Computed values

Q: What does GGA-PBEsol give for Ca2RhPd (Fm-3m)?
A: The density of states within about 0.4 eV of the Fermi level is 0.404 states/eV per atom.

Task: estimate the rVV10 result for a substitutional nickel impurity at the cobalt site (next to 2 Ge and 2 P) in Ca₂Co₄Ge₃P (P4mm) (25% Ni).
Answer: density of states within about 0.4 eV of the Fermi level 0.594 states/eV per atom, spin polarisation near the Fermi level -5.34 %, net spin moment of the cell 1.071 μB and largest spin moment on one atom 0.745 μB